Computed values

formula; space group; case; method; remark; result
amorphous 2:1:3 indium-gallium-zinc oxide; -; "Zn atom (bonded to 4 O; 2.73 Å from the defect) at interstitial H (charge -1; as H on metal; nearest metals Ga at 1.6 Å, In at 1.9 Å, Zn at 2.7 Å, Zn at 3.0 Å and Ga at 3.2 Å)"; HSE06 on r2SCAN geometries; "such values missed their lab check; a learned potential made the glass; usually not the lowest form at this charge"; quadrupole coupling C_Q of ⁶⁷Zn -12.1 MHz
the aqueous cleavage of the Si-O bond of Si(CH2Cl)(CH3)2-OSiH3 (a cluster model of a silylated oxide or low-k film) by acid hydrolysis with H3O⁺; -; 3 further explicit waters, etchant at 1 mol/L, direct path with no adduct; ωB97M-V/SMD//B3LYP-D4; "this method missed its lab check; probably too high, as the hydronium must stay beside the bond"; "electronic energy of the reactant complex relative to the separated reactants -31.4 kJ/mol; electronic energy of the transition state relative to the separated reactants (Si-O forms, Si-O breaks and H transfer) 50.8 kJ/mol; electronic energy of the product complex relative to the separated reactants -9.7 kJ/mol"
Co; P6₃/mmc; freestanding [101̄0]-oriented nanowire, 1.19 nm in diameter,, 46 atoms per repeat; r2SCAN on rescaled PBEsol geometries; a lower magnetic state may have been missed; "largest atomic magnetic moment 2.08 μB; lowest atomic magnetic moment (negative if opposed to the largest) 1.75 μB; net sum of the atomic magnetic moments (per 46-atom cell) 86.48 μB"
Al3Zr; I4/mmm; free-standing 0.42 nm thick (110) film, D023 structure, 3 atomic layers, both faces Al-terminated, 300 K, current along [1-10]; PBEsol on rescaled r2SCAN geometries; "not checked against measurements; partly reconstructed from the ideal cut; very sensitive to the Fermi level"; "ballistic conductance per width 2.57 G₀/nm; ballistic conductance per cross-sectional area 0.471 ×10¹⁵ S/m²; ratio to the bulk's ballistic conductance per area 1.08; ratio to the bulk's conductivity (at the same constant relaxation time) 0.837"
regular O atom near the interface of SiO2 on Si0.5Ge0.5(001) strained to Si; -; 0.1 Å into the Si0.5Ge0.5 from interface 2, total charge +1, reaction: H in a bond of the channel → H on the interface's O; r2SCAN; "one path at one site in one model; more than one step, with one saddle converged; only H's modes are counted; not checked against measurements"; "zero-point correction to the forward barrier (with hydrogen) -0.109 eV; zero-point correction to the forward barrier (with deuterium) -0.077 eV; zero-point correction to the reverse barrier (with hydrogen) -0.217 eV; zero-point correction to the reverse barrier (with deuterium) -0.153 eV; zero-point correction to the reaction energy (with hydrogen) 0.108 eV; zero-point correction to the reaction energy (with deuterium) 0.076 eV"
amorphous 4:2:3 indium-gallium-zinc oxide; -; "Zn atom (bonded to 4 O; 3.55 Å from the defect) at an O vacancy holding one H (charge -1; as H on metal; the missing O was bonded to 1 In, 1 Ga and 2 Zn; nearest metals Ga at 1.7 Å, Zn at 1.9 Å, Zn at 1.9 Å, In at 2.6 Å and Ga at 3.2 Å)"; r2SCAN; "not checked against measurements; a learned potential made the glass; metals trap two of the electrons, and in HSE06 such forms are almost never as stable as charge +1; without the cell's charged background, about 0.2 eV higher per unit of positive charge; with the core hole its sign may differ"; "initial-state Zn 1s binding-energy shift (relative to its element's mean in the defect-free film) 0.22 eV; initial-state Zn 1s binding-energy shift (relative to the same atom without the defect) -0.09 eV"
OH-terminated α-cristobalite SiO₂(101) bearing 4.9 single Si–OH groups per square nanometer; -; "O atom (in HMnO; bonded to H and Mn; accepting an H bond from O) of the adsorbed product of the step O-Mn(EtCp)* + H2O → O-Mn(OH)* + EtCpH (earlier: Mn(EtCp)2 binds at O-H and loses EtCp as EtCpH), coverage 0.61 per nm²"; PBEsol ΔSCF on r2SCAN+rVV10 geometries; "its lab check passed, but had no case like this; the product may have lower forms"; "core-level O 1s binding energy (from the vacuum level of the adsorbate-free surface, calibrated to one measured line) 537.68 eV; core-level O 1s binding-energy shift (relative to the substrate's own line) -0.26 eV"
the aqueous oxidation of the Si-Ge bond of SiH2(GeH3)-GeH3 (a cluster model of SiGe) by HO2⁻; -; 2 further explicit waters, etchant at 1 mol/L, an alternative to the lowest path found, multistep oxidation; ωB97M-V/C-PCM//B3LYP-D4; "this method missed its lab check; rough, as a constrained structure stands in for a saddle; ωB97M-V's barriers for Ge and SiGe are far above those from measured etch rates"; Gibbs energy barrier at 25 °C (largest rise from the reactants or any minimum reached first) 52.6 kJ/mol
CHCCHC on Al/Ru-terminated RuAl(110); -; -; RPBE//rev-vdW-DF2; the same calculation in rev-vdW-DF2 missed its lab check; formation energy (against CH4(g) and H2(g)) 5.88 eV
amorphous In-Ga-Zn oxide (In:Ga:Zn = 3:1:2); -; "O atom (bonded to 2 In and 2 Zn; 3.91 Å from the defect) at interstitial H (charge +1; as a hydroxyl; nearest metals Zn at 2.4 Å, In at 2.5 Å, Zn at 2.7 Å, In at 2.8 Å and Ga at 2.8 Å)"; LAK on r2SCAN geometries; "such values missed their lab check; a learned potential made the glass"; quadrupole coupling C_Q of ¹⁷O 1.45 MHz
C; Fd-3m; Al on C's site next to Al on C's site, in its lowest form at each charge; r2SCAN; -; "relaxation volume (charge +1, Fermi level at the valence band top) 16.3 Å³; relaxation volume (charge +1, Fermi level at the conduction band bottom) 17.2 Å³; slope of the formation energy with tensile biaxial strain in the (001) plane (charge +1, Fermi level at the valence band top, minimum over orientations) -864 meV/%; slope of the formation energy with tensile biaxial strain in the (001) plane (charge +1, Fermi level at the valence band top, maximum over orientations) -799 meV/%; slope of the formation energy with tensile strain under uniaxial stress along [110] (charge +1, Fermi level at the valence band top, minimum over orientations) -572 meV/%; slope of the formation energy with tensile strain under uniaxial stress along [110] (charge +1, Fermi level at the valence band top, maximum over orientations) -280 meV/%"
amorphous In-Ga oxide (In:Ga = 1:2); -; "Ga atom (bonded to 5 O; 3.41 Å from the defect) at an O vacancy with two H 3.5 and 4.1 Å away (charge 0; as two H on metals; the missing O was bonded to 1 In and 2 Ga; the metals nearest to the vacant site are Ga at 2.0 Å, In at 2.0 Å, Ga at 2.3 Å, In at 3.0 Å and In at 3.5 Å)"; HSE06 on r2SCAN geometries; "such values missed their lab check; a learned potential made the glass"; quadrupole coupling C_Q of ⁷¹Ga -15.5 MHz
vacuum-separated ZrO₂ (101) slab containing 6 cation planes and constructed from the tetragonal structure (space group P42/nmc); -; indexed on a 3.6 × 3.6 × 5.2 Å cell, 1×2 cell, bare, doped with 2 La for Zr and 1 O vacancy per 91 Å² cell, dopants in the second cation layer; r2SCAN+rVV10; "this method missed its lab check; the doped film is only metastable with the dopants in the middle"; segregation energy from the film's middle (negative if favorable) -0.717 eV per La
C diffusion along the Σ5 (210)[001] symmetric tilt grain boundary in bcc Mo; -; -; PBEsol; the same calculation in r2SCAN missed its lab check; "energy of the substitutional C above the most stable state of C there 0.25 eV; energy of the interstitial C above the most stable state of C there 0.00 eV"
amorphous Ga-Zn-O with Ga:Zn = 1:2; -; "O atom (neighbours Ga at 1.88 Å (which has 4 O), Zn at 2.01 Å (3 O), Zn at 2.06 Å (4 O), Zn at 2.10 Å (4 O); 2.31 Å from the defect) at an O vacancy holding one H (charge 0; as H on metal; the missing O was bonded to 2 Ga and 1 Zn; nearest metals Zn at 1.6 Å, Ga at 2.0 Å, Ga at 2.6 Å, Ga at 3.2 Å and Zn at 3.2 Å)"; LAK on r2SCAN geometries; "not checked against measurements; a learned potential made the glass; it may ionize in a larger cell; this form is never the stable one in HSE06"; "isotropic ¹⁷O hyperfine coupling -71.5 MHz; principal ¹⁷O hyperfine value (smallest in size) -58.8 MHz; principal ¹⁷O hyperfine value (middle in size) -59.1 MHz; principal ¹⁷O hyperfine value (largest in size) -96.5 MHz"
Ti_4 cluster on monolayer WS₂; -; lowest form found, unreacted with the surface; HSE06+D3(BJ)//r2SCAN+rVV10; "the same calculation in r2SCAN+rVV10 missed its lab check; the intact adatom is only metastable"; binding energy per atom against isolated adatoms (positive if bound) 1.12 eV